First-principles data

At the rSCAN level, Sr2ZrRuO6 in P4/mmm, #123 (remark: not the ground state; doubtful: it includes the strain energy of another functional's geometry) shows an E_form of -2.81 eV per atom.
At the GGA-PBEsol level, LaLuAl2O6 in I-42m, #121 shows an E_form of -3.34 eV per atom.
According to r²SCAN, Sn2CO6 in C222, #21 has an E_form of -1.15 eV per atom.
At the GGA-PBE level, Sr2TiNbO6 in P4/mmm, #123 shows an E_form of -2.99 eV per atom.
At the TPSS level, PbZnSeTe in R3m (remark: doubtful: it includes the strain energy of another functional's geometry) shows an E_form of -0.34 eV per atom.
At the r2SCAN+rVV10 level, Ba3ZrSn2O9 in P4/mmm (remark: doubtful: it includes the strain energy of another functional's geometry) shows an E_form of -2.99 eV per atom.
According to GGA-PBEsol, MnPtAgAl in F-43m, #216 has an E_form of -0.31 eV per atom.
According to WC, CsAlSe2 in Fd-3m, #227 has an E_form of -0.83 eV per atom.
At the LDA level, rock-salt vanadium nitride in Fm-3m, #225 shows an E_form of -1.37 eV per atom. Experiment gives it a formation enthalpy of -217.1 kJ/mol (fcc).
According to r²SCAN, Zr3MoN4 in P-6m2, #187 has an E_form of -1.46 eV per atom.
At the rev-vdW-DF2 level, Na4Tl2CSe in R-3m (remark: doubtful: it includes the strain energy of another functional's geometry) shows an E_form of 0.20 eV per atom.
At the GGA-PBE level, WRh in Pm-3m, #221 shows an E_form of 0.39 eV per atom.